Computed values

Q: What does r2SCAN give for Si in place of Ti in a stack of (001) monoclinic HfO₂ between (001) Ti₃AlC electrodes (first atomic layer on the electrode side of interface 1, site bound to 4 Al, 1 C and 1 O, 7.5×10¹³ defects/cm²) (remark: one site in one model; includes another atom's leaving its site; only its sign was checked against measurements)?
A: The change in the barrier to electrons at the gate electrode (positive when the effective work function goes up) is 0.07 eV.